DFT results

According to LDA, SnCdS2 (space group P-6m2) (remark: doubtful: the gap is so narrow that the bands may be inverted) has a direction-averaged hole mass m_h (harmonic mean) of 0.830 m0.

According to GGA-PBE, ordered CoSi0.25Ge0.75 (space group R3, no. 146) (biaxially strained by +1% in the (0001) plane) has an a-axis lattice constant of 6.568 Å, a lattice constant c of 7.841 Å, a ρ of 8.192 g/cm^3, a ⟨d_NN⟩ of 2.349 Å, a shortest center-to-vertex distance in the Ge coordination polyhedron of 2.387 Å and a longest Ge bond length in the first coordination shell of 2.902 Å.